Calculated properties

the elementary step H$_2$(ads) + O(ads) → OH(ads) + H(ads) on Ru(10$\bar{1}$1) was studied in harmonic transition-state theory on r²SCAN+rVV10//rev-vdW-DF2 (remark: the same calculation in rev-vdW-DF2 missed its lab check on barriers), where its log₁₀(k$_1$/s⁻¹), forward step, per site with θ = 1 for each adsorbed reactant, T = 200 °C equals 1.7, its log₁₀(k$_1$/s⁻¹), forward step, per site with θ = 1 for each adsorbed reactant, T = 300 °C equals 3.6, its log₁₀(k$_1$/s⁻¹), forward step, per site with θ = 1 for each adsorbed reactant, T = 400 °C equals 4.9 and its log10(k$_{rev}$/s⁻¹) at 300 °C, per site at unit coverages equals 2.1. Within harmonic transition-state theory on rev-vdW-DF2, the reaction Mo((CH3)3CN)2Cl2* → Mo(CH3C(CH2)(CH3)N)((CH3)3CN)Cl2* + H* on Mo(110) (remark: this method missed its lab check on barriers; it probably has a faster way to split) is found to have a log10 of the forward rate constant in s⁻¹ at 200 °C of 7.0, a log10 of the forward rate constant in s⁻¹ at 300 °C of 8.0, a log10 of the forward rate constant in s⁻¹ at 400 °C of 8.8, a log10(k$_{rev}$/s⁻¹) at 300 °C, per site at unit coverages of 1.1 and a log10 of the reactive sticking coefficient at 300 °C of 0.0. the dissociation of adsorbed RhCl(PF3)2 into adsorbed Rh(PF3)2 and Cl on Cl-precovered Rh(111) (2.5 Cl atoms per nm²) (surface cell area 1.57 nm²) was studied in harmonic transition-state theory on optB88-vdW//rev-vdW-DF2 (remark: the same calculation in rev-vdW-DF2 missed its lab check on clean surfaces' barriers; it may split as it lands; may be too fast, as any rise to the separated fragments isn't counted), where its log10 of the forward rate constant in s⁻¹ at 200 °C equals 11.6, its log10 of the forward rate constant in s⁻¹ at 300 °C equals 11.8 and its log10 of the forward rate constant in s⁻¹ at 400 °C equals 12.0. Within harmonic transition-state theory on rev-vdW-DF2, the reaction IrO(cod)* → Ir(cod)* + O* on Ir(111) (cod: 1,5-cyclooctadiene) (remark: this method missed its lab check on barriers) is found to have a log10 of the forward rate constant in s⁻¹ at 200 °C of 12.5, a log10 of the forward rate constant in s⁻¹ at 300 °C of 12.6, a log10 of the forward rate constant in s⁻¹ at 400 °C of 12.7 and a log10(k$_{rev}$/s⁻¹) at 300 °C, per site at unit coverages of 9.7.